| crystal | space group | system | method | remark | result |
|---|---|---|---|---|---|
| InGeTe2 | R-3m | +3% biaxial strain parallel to (0001) | DFT (r2SCAN) | - | lowest optical phonon at the zone centre (negative if imaginary) -35.75 cm⁻¹ |
| Cs3RbAuBr3 | Amm2 | - | DFT (r2SCAN) | doubtful | hole mass (harmonic mean over directions) 3.426 m_e |
| ZnTa2O6 | C2/m | - | HSE06+BSE | - | binding energy of the lowest direct exciton 0.637 eV; energy of the lowest bright exciton 5.245 eV; refractive index at 589 nm with excitons 2.165 |
| Ti4AuInC2 | P-6m2 | - | BEEF-vdW | - | formation energy -0.65 eV per atom |
| CuPSe | Pmn21 | - | DFT (LDA) | - | formation energy -0.04 eV per atom |
| SrZnWO5 | C2/c | - | r²SCAN+D3(BJ)-ATM | - | lowest optical phonon at the zone centre (negative if imaginary) -130.4 cm⁻¹; mean electronic relative permittivity 4.460; long-wavelength refractive index (mean over directions) 2.112 |
| BaCF | C2/m | - | DFT (r2SCAN) | - | shortest distance from Ba to its first shell of neighbours 2.652 Å; longest distance from Ba to its first shell of neighbours 2.977 Å |
| Au4CuSi | Cmmm | on the lattice of Au4CuGa | DFT (r2SCAN) | - | calculated band gap 0.00 eV |
| Ga4SiO8 | C2/m | under biaxial strain of +4.5% in the (001) plane, other dimensions fixed | DFT (r2SCAN) | - | energy relative to the unstrained cell 54.66 meV/atom; mean in-plane stress, positive in tension 16.92 GPa |
| TiTaAl2 | P2/m | - | PET-MAD-S 1.6 (machine-learned potential) | - | formation energy -0.21 eV per atom |
| Ba4TeSI2 | P2/m | - | DFT-PBEsol | - | bulk modulus 31 GPa |
| HgMg3Se3Te | P3m1 | - | hybrid DFT (HSE06) | - | volume 28.6 Å³ per atom |
| SrMn2P2 | P-3m1 | on the lattice of CaMn2P2 | DFT (r2SCAN) | doubtful; without LO-TO splitting | highest zone-center phonon frequency 393 cm⁻¹ |
| CsRb3Sb2F10 | Amm2 | - | DFT (r2SCAN) | - | mean electron effective mass 1.15 electron masses |
| Tl2H2TeSe | P-1 | - | r²SCAN+rVV10 | doubtful: it includes the strain energy of another functional's geometry | formation energy -0.09 eV per atom |
| SrMg2Bi2 | I4/mmm | -1% biaxial strain in the (001) plane | M11-L | - | calculated smallest direct gap 1.122 eV |
| Ba3BeN2O | P4/mmm | - | DFT-PBEsol | - | volume 20.0 Å³ per atom |
| NiPtBi2 | P-3m1 | - | HSEsol | - | density of states within about 0.2 eV of the Fermi level 0.458 states/eV per atom; mean Fermi velocity 8.619 10⁵ m/s |
| NaIn3P2Se2 | P-4m2 | - | DFT (r2SCAN) | - | formation energy -0.68 eV per atom |
| 1T-VS2 | - | ε_[11-20] = +1.2%, uniaxial | DFT (r2SCAN) | - | net magnetic moment 0.33 μB per atom |
| CsRbPbBrI3 | Imm2 | - | PET-MAD-S 1.6 (machine-learned potential) | doubtful: the cell and its end members may not have kept one structure | energy of mixing from Cs2PbBrI3 and Rb2PbBrI3 in the Immm structure 0.411 meV/atom |
| PtRh | P-6m2 | - | AM05 | - | density of states within about 0.2 eV of the Fermi level 2.038 states/eV per atom; mean Fermi velocity 3.035 10⁵ m/s; Drude plasma energy (mean over directions) 7.465 eV; Drude plasma energy (in the basal plane) 7.315 eV; Drude plasma energy (along c) 7.755 eV; resistivity times mean free path, ρλ (mean over directions) 3.921 10⁻¹⁶ Ω m² |
| Hf4V2CN | P-3m1 | - | DFT (r2SCAN) | - | net magnetic moment 0.47 μB per atom |
| Pt2Pd2Te6SeS | Cm | - | optB88-vdW | - | density of states within about 0.4 eV of the Fermi level 0.446 states/eV per atom |
| ZnGa2GeO6 | P-3m1 | - | r²SCAN+D3(BJ) | - | volume 11.0 Å³ per atom |
| Pb2CdS2Se | P-3m1 | at 1 GPa | GLLB-SC | - | calculated smallest direct gap 1.441 eV |
| W3VN4 | Pm | - | hybrid DFT (HSE06) | - | density of states within about 0.2 eV of the Fermi level 0.331 states/eV per atom |
| Zr4GaC2P | P-6m2 | - | PET-OMAD-S (machine-learned potential) | - | lowest optical phonon at the zone centre (negative if imaginary) 90.57 cm⁻¹ |
| Fe6Co4NiPd | C2/m | - | DFT (LDA) | - | net magnetic moment 1.91 μB per atom |
| GeSe2O6 | P21/c | - | DFT-PBEsol | - | lowest optical phonon at the zone centre (negative if imaginary) 76.51 cm⁻¹; mean electronic relative permittivity 3.669; long-wavelength refractive index (mean over directions) 1.915 |
| Fe6CoNi3 | Amm2 | - | DFT-PBEsol | - | bulk modulus 190 GPa |
| CsIF6 | R-3 | +2% biaxial strain in the (10-10) plane, other dimensions held | DFT (r2SCAN) | - | calculated smallest direct gap 4.420 eV |